First-principles data

orthorhombic Sr$_{5}$Mg$_{2}$Sb$_{5}$F [Cmcm] by r2SCAN+rVV10 -> states at the Fermi level 0.043 per eV per atom
Sr2Zn3Al5 [Ibam] by r2SCAN -> interband ε2 (3 eV) 20, interband ε2 (5 eV) 4.3
Fe3Pd12Ga [P4/mmm] by r2SCAN -> states at the Fermi level 0.50 per eV per atom
monoclinic niobium tin carbide [C2/m] by r2SCAN -> resistivity times mean free path along worst axis 16.9 ×10⁻¹⁶ Ω m²
monoclinic SrCoPuO$_{5}$ [C2/c] by r2SCAN+U -> energy above hull 111 meV/atom, density 6.43 g/cm³, formation energy with spin-orbit coupling -2.646 eV/atom
tetragonal TaRh$_{5}$Al$_{4}$ [P4/mmm] by r2SCAN -> elastic constant (C11) 401 GPa, elastic constant (C12) 128 GPa, elastic constant (C13) 150 GPa, elastic constant (C33) 376 GPa, elastic constant (C44) 130 GPa, elastic constant (C66) 110 GPa
NiPtF2 [R-3m] by r2SCAN+U+rVV10 -> computed band gap with spin-orbit coupling 0.00 eV
monoclinic ZnGa$_{6}$Al [C2/m] by r2SCAN -> colour CIELAB (L*) 94, colour CIELAB (a*) 1, colour CIELAB (b*) -1, colour CIELAB (C*) 1
trigonal TlGaSiO$_{4}$ [P31c] by r2SCAN shifted to the HSE06 gap -> refractive index at 589 nm (across c) 1.84, refractive index at 589 nm (along c) 1.82
ZrSiSb [P4/nmm] by r2SCAN -> mean Bader charge (Zr) 1.45 e, mean Bader charge (Si) -0.67 e, mean Bader charge (Sb) -0.78 e
orthorhombic CaZrNi$_{10}$ [Pmmm] by r2SCAN -> site moments (Ca) -0.04 μB, site moments (Zr) -0.13 μB
orthorhombic V$_{6}$MoGe [Cmmm] by r2SCAN -> bulk modulus 202 GPa
orthorhombic K$_{2}$NaGaSb$_{2}$ [Ibam] by r2SCAN -> r2SCAN gap without the coupling 0.81 eV
Sr3(BO3)2 [C2/m] by r2SCAN -> elastic constant (C11) 194 GPa, elastic constant (C12) 43.3 GPa, elastic constant (C13) 58.7 GPa, elastic constant (C22) 179 GPa, elastic constant (C23) 68.7 GPa, elastic constant (C33) 107 GPa
rhombohedral LaRhSi$_{2}$ [R$\bar{3}$m] by r2SCAN -> field gradient Vzz (La) 1.27 ×10²¹ V/m², field gradient's asymmetry (La) 0.01, quadrupole coupling size (La) 6.34 MHz, highest NQR line (La) 1.36 MHz, field gradient Vzz (Rh) 4.64 ×10²¹ V/m², field gradient's asymmetry (Rh) 0.01
orthorhombic LiMgPtO$_{4}$ [Imma] by r2SCAN -> net magnetic moment 0.14 μB/atom
trigonal CsNiIrBr$_{6}$ [P312] by r2SCAN+U+rVV10 -> net magnetic moment 0.22 μB/atom
monoclinic La$_{6}$Ag$_{2}$C [P2$_{1}$/c] by r2SCAN -> computed band gap 0.00 eV
hexagonal FrAs$_{4}$O$_{6}$Br [P6/mmm] by r2SCAN+rVV10 -> field gradient Vzz (O) 10.3 ×10²¹ V/m², field gradient's asymmetry (O) 0.89, quadrupole coupling size (O) 6.38 MHz, highest NQR line (O) 1.72 MHz, field gradient Vzz (Br) 0.42 ×10²¹ V/m², field gradient's asymmetry (Br) 0.00
tetragonal Co$_{2}$Ir$_{6}$Ga [P4$_{2}$/mnm] by r2SCAN -> sizes of spin moments (with spin-orbit coupling, Co) 1.98 μB, sizes of spin moments (with spin-orbit coupling, Ir) 0.17 μB, net spin moment (with spin-orbit coupling) 4.83 μB per formula unit
tetragonal Sc$_{2}$MnPtC [P4/mmm] by r2SCAN -> states at Fermi level with spin-orbit coupling 0.32 per eV per atom, cohesive energy with spin-orbit coupling 5.58 eV/atom
Ca2MnTcN4 [Pmmn] by r2SCAN -> electron density of states mass 1.2 m_e, effective density of conduction states at 300 K 3.4e+19 per cm³, distance to the next conduction band of its spin 0.41 eV, hole mass 1.9 m_e, hole density of states mass 3.7 m_e, effective density of valence states at 300 K 1.8e+20 per cm³
monoclinic Si(PO$_{4}$)(OH) [C2/c] by r2SCAN shifted to the HSE06 gap -> onset of direct absorption at 1 per μm 9.09 eV, computed onset above band gap 1.18 eV, onset of direct absorption at 10 per μm 9.82 eV, direct absorption at 589 nm 0.00 per μm, efficiency of an ideal solar cell 0.5 μm thick by direct absorption 0.0 %
tetragonal TlSnSbBr$_{6}$ [P4$_{2}$nm] by r2SCAN+rVV10 -> mean Bader basin volume (Tl) 31.7 Å³, mean Bader basin volume (Sn) 23.4 Å³, mean Bader basin volume (Sb) 20.7 Å³, mean Bader basin volume (Br) 40.3 Å³
monoclinic La$_{3}$Ni$_{2}$Cu$_{4}$ [C2/m] by r2SCAN -> bulk modulus 77 GPa
monoclinic Co$_{5}$RhTe$_{12}$ [C2/m] by r2SCAN+rVV10 -> plasma frequency 3.53 eV, rms Fermi velocity 5.02 ×10⁵ m/s, resistivity times mean free path 20.9 ×10⁻¹⁶ Ω m², lowest plasma frequency 1.73 eV, highest plasma frequency 4.15 eV, resistivity times mean free path along best axis 15.0 ×10⁻¹⁶ Ω m²
monoclinic Y$_{5}$SnSe$_{5}$ [C2/m] by r2SCAN+rVV10 -> resistivity times mean free path along worst axis 52.3 ×10⁻¹⁶ Ω m²
rhombohedral CaRhIr$_{2}$Al$_{4}$ [R$\bar{3}$m] by r2SCAN -> field gradient Vzz (Ca) -1.20 ×10²¹ V/m², field gradient's asymmetry (Ca) 0.00, quadrupole coupling size (Ca) 1.19 MHz, highest NQR line (Ca) 0.254 MHz, field gradient Vzz (Rh) 0.51 ×10²¹ V/m², field gradient's asymmetry (Rh) 0.00
triclinic NaTbP$_{2}$S$_{6}$ [P$\bar{1}$] by r2SCAN -> elastic constant (C24) -4.5 GPa, elastic constant (C25) 1.9 GPa, elastic constant (C26) -2.9 GPa, elastic constant (C34) -9.4 GPa, elastic constant (C35) 2.7 GPa, elastic constant (C36) 2.4 GPa
monoclinic Ba$_{3}$NiZn$_{3}$ [C2/m] by r2SCAN -> plasma frequency 2.31 eV, rms Fermi velocity 3.13 ×10⁵ m/s, resistivity times mean free path 30.9 ×10⁻¹⁶ Ω m², lowest plasma frequency 2.11 eV, highest plasma frequency 2.57 eV, resistivity times mean free path along best axis 25.2 ×10⁻¹⁶ Ω m²
cubic Er$_{3}$Pd$_{20}$P$_{6}$ [Fm$\bar{3}$m] by r2SCAN -> mean Bader charge (Er) 1.76 e, mean Bader charge (Pd) -0.24 e, mean Bader charge (P) -0.08 e
Au5Zn4 [P63/mcm] by r2SCAN -> mean Bader basin volume (Au) 19.7 Å³, mean Bader basin volume (Zn) 11.4 Å³